Computed values

formula	case	theory	remark	quadrupole coupling C_Q of ⁷¹Ga [MHz]
a-InGaZnO4 (cooling rate 270 K/ps)	Ga atom (bonded to 5 O at 1.90 to 2.11 Å), defect-free, quenched sample 4	r2SCAN with semicore states	such values missed their lab check; a learned potential made the glass	-12.3